orthorhombic Rb2Li3Mn3O8 (P222) | r²SCAN+U | mass density 2.99 g cm⁻³
Heusler YCu2In (Fm-3m) | DFT (r2SCAN) | net spin moment 0.00 μB per atom
triclinic Co2F7 (P-1) | r²SCAN+U | net spin moment 1.00 μB per atom
orthorhombic InPaF6 (Cmme) | DFT (r2SCAN) | mass density 5.38 g cm⁻³ | decomposition energy (negative if stable) 18 meV per atom | cohesive energy per atom 5.28 eV per atom
tetragonal NaGaS2 (I-42d) | r²SCAN+rVV10 | formation energy -1.13 eV per atom
CsRb2KAu4 (P4/mmm) | DFT (PBE) | formation energy -0.26 eV per atom
orthorhombic SbO2F (Pnma) | DFT (r2SCAN) | mass density 5.59 g cm⁻³ | cohesive energy per atom 3.96 eV per atom
Li3Mn2(PO4)3 (P-1) | r²SCAN+U | atomic volume 11.3 Å^3/atom